{"compound": "GeSi5", "space_group": "Imm2", "system": "(100) surface, 5.8 Å film, hydrogen-capped", "method": "GGA-PBE", "remark": "doubtful: it includes the strain energy of another functional's geometry", "surface energy referenced to the bulk and molecular H2 [J/m²]": 0.129}
{"compound": "ordered Sn0.25Si0.25Ge0.5(11-20) surface", "space_group": "P3m1", "system": "H-terminated 6.2 Å slab", "method": "LDA", "remark": "doubtful: it includes the strain energy of another functional's geometry", "surface energy referenced to the bulk and molecular H2 [J/m²]": 0.092}
{"compound": "ordered Sn0.5Ge0.5(10-10) surface", "space_group": "P-3m1", "system": "H-terminated 7.4 Å slab", "method": "PET-MAD-S 1.6 (machine-learned potential)", "surface energy referenced to the bulk and molecular H2 [J/m²]": 0.322}
{"compound": "wurtzite Si0.5Ge0.5(10-10) surface", "space_group": "P6_3mc", "system": "H-terminated 6.8 Å slab", "method": "r²SCAN", "surface energy referenced to the bulk and molecular H2 [J/m²]": 0.214}
{"compound": "R8 Ge(10-10) surface", "space_group": "R-3", "system": "H-terminated 9.4 Å slab", "method": "GGA-PBE", "surface energy referenced to the bulk and molecular H2 [J/m²]": 0.350}
{"compound": "Si", "space_group": "Ia-3", "system": "(001) surface, 6.7 Å film, hydrogen-capped", "method": "r²SCAN", "surface energy referenced to the bulk and molecular H2 [J/m²]": 0.022}
{"compound": "SnGeSi4(010) surface", "space_group": "Imm2", "system": "H-terminated 8.0 Å slab", "method": "GGA-PBEsol", "surface energy referenced to the bulk and molecular H2 [J/m²]": 0.221}
{"compound": "cubic diamond (C)", "system": "(111) face, H-terminated 12.3 Å slab", "method": "r2SCAN+D4", "remark": "doubtful: it includes the strain energy of another functional's geometry", "surface energy referenced to the bulk and molecular H2 [J/m²]": -0.797}